Simulation summary

compound & case & theory & m_loc of the uppermost Co sites [μB] & m_loc of the uppermost Mn sites [μB] \\
\hline
(10-11)-oriented rhombohedral La2CoMnO6 surface & half a layer of Co termination above O & r2SCAN+U & 2.30 & 2.62 \\